DFT results

Task: estimate the HISS result for Va(Cu)^{×} (site 5 of 5) in Cu14 In1 Zn1 (P4/mmm, tetragonal) (32-atom cell).
Answer: density of states within about 0.4 eV of the Fermi level 0.217 states/eV per atom

Q: What does r2SCAN+SOC give for Ag1 Ba2 Mg3 (R-3m, rhombohedral)?
A: The density of states within about 0.4 eV of the Fermi level is 0.822 states/eV per atom.

Task: estimate the HISS result for Br substituting for B in Nb3B2 (P4/mbm) (1 in 12).
Answer: density of states within about 0.4 eV of the Fermi level 0.224 states/eV per atom

Task: estimate the HSE06 result for Al substituting for In in La3RhPt2In3 (P31m) (1 in 9).
Answer: density of states within about 0.4 eV of the Fermi level 0.545 states/eV per atom

Q: What does r2SCAN+SOC give for Ga4 Ir1 Zn1 (I4/mcm, tetragonal)?
A: The density of states within about 0.4 eV of the Fermi level is 0.404 states/eV per atom.

Q: What does BEEF-vdW give for B1 Pt6 Sb1 Sr2 (R-3m, rhombohedral)?
A: The density of states within about 0.4 eV of the Fermi level is 0.360 states/eV per atom.

Q: What does LDA give for S1 Te2 Zr1 (P2_1/m, monoclinic)?
A: The density of states within about 0.4 eV of the Fermi level is 0.234 states/eV per atom.

Task: estimate the r2SCAN result for Va(Pd)^{×} in Pd1 Pt1 Si1 (Pnma, orthorhombic) (24-atom cell).
Answer: density of states within about 0.4 eV of the Fermi level 0.213 states/eV per atom